DFT results

| compound | space group | theory | E_form [eV atom⁻¹] |
|---|---|---|---|
| Mn2 O1 Se1 | No. 115 | DFT (PBEsol) | -0.90 |
| Bi2 Eu1 Nb2 O9 | No. 36 | PBE+U | -2.68 |
| O6 Pb1 Sr1 Ti2 | No. 107 | DFT (PBE) | -2.74 |
| Ag3 Ga5 | No. 38 | PET-OMat-S (machine-learned potential) | 0.00 |
| Co1 Hf1 Si1 | No. 216 | SevenNet-l3i5 (machine-learned potential) | -0.70 |
| Ca2AgInO4 | P4/mmm | PW91 | -1.70 |
| O4 Si1 Ti1 | No. 91 | r2SCAN meta-GGA | -3.08 |
| Ag1 Au3 Se2 | No. 166 | DFT (PBEsol) | 0.10 |